DFT results

r²SCAN+rVV10 run on Sb4As2Te2Se in P-3m1 finished: ρ_calc = 6.22 g/cm³, signed distance to the hull of all other phases (positive above) = 28 meV per atom, atomization energy per atom = 2.86 eV/atom, total DOS at the Fermi energy = 0.06 per eV per atom
r²SCAN+U+rVV10 run on triclinic CuSi2O5 in P-1, triclinic finished: ρ_calc = 2.94 g/cm³, signed distance to the hull of all other phases (positive above) = 64 meV per atom